low-density amorphous InGaZnO4 (4.75 g/cm³), Ga atom (neighbours O at 1.81, 1.89 and 1.97 Å; H at 1.53 Å; nearest metal In at 3.09 Å; 1.53 Å from the defect) at interstitial H (charge -1; as H on metal; nearest metals Ga at 1.5 Å, Ga at 3.2 Å and In at 4.0 Å) by DFT-r2SCAN (remark: such values missed their lab check; a learned potential made the glass; usually not the lowest form at this charge) → nuclear quadrupole coupling constant C_Q of ⁷¹Ga -37.3 MHz, asymmetry parameter η of the electric field gradient tensor 0.72